Computed values

Within r²SCAN+rVV10, rhombohedral RbLaSe2(10-14) deposited on zinc-blende ZnTe(110) is found to have a work of separation of 0.423 J/m2, a shortest film–substrate distance of 2.50 Å and an interface dipole Δ of -1.21 eV. a film of Rh(001) on anatase-structured TiO2(001) was studied in r²SCAN+rVV10 (remark: this method failed a lab check: a work of adhesion's change between two substrates), where its work of separation equals 1.81 J/m2, its metal–substrate work of adhesion Wa (not exceeding 2σ_metal) equals 1.81 J/m2 and its angle of contact equals 114 °.